Simulation summary

Task: estimate the HSE06 hybrid DFT result for O vacancy with 2 added H atoms near the amorphous HfO$_{2}$/amorphous In$_{2}$O$_{3}$ interface (0.6 Å from interface 1 on the amorphous In$_{2}$O$_{3}$ side) (remark: one site in one model; a lower structure may be missing; the passivant doesn't stay bonded at the defect; binding against interstitial H probably comes from the glass's unlike sites, not an attraction; includes a wider rearrangement of the stack; not checked against measurements).
Answer: binding energy (positive if bound) relative to 2 separate atoms of interstitial H 4.9 Å into the amorphous In$_{2}$O$_{3}$, Fermi level at mid-gap of amorphous In$_{2}$O$_{3}$ 0.59 eV